According to HSE06-D3//r²SCAN+rVV10, GaCl3 adsorbed on bare Si(100), with buckled dimers (p(2×2)) (coverage 0.85 per nm², reacted: split into Ga (on Si) and 3 × Cl (on Si), 3 Ga-Cl bonds opened) (remark: the same calculation in r2SCAN+rVV10 missed its lab check; counts from the monomer, though the vapour can be largely dimers; other products may be lower) has a reactive adsorption energy from the gas (negative if exothermic) of -3.99 eV. According to HSE06-D3//r²SCAN+rVV10, CF₂ on an amorphous SiO₂ surface with an Si-CH₃ density of 4.1 nm⁻² (coverage 0.69 per nm², reacted: CHF2 (with H from the surface, on C)) (remark: not checked against measurements; one small patch, and a learned potential made the glass; other products may be lower) has a reactive adsorption energy from the gas (negative if exothermic) of -2.80 eV.